gaseous AuBr3⁻, doublet, anion of: gold tribromide by ωB97X-D3(BJ) -> center-to-ligand d_min(Au–Br) 2.429 Å, largest Au–Br separation between centre and ligand 2.525 Å, narrowest Br–Au–Br angle 99 degrees, max. bond angle Br-Au-Br 161 degrees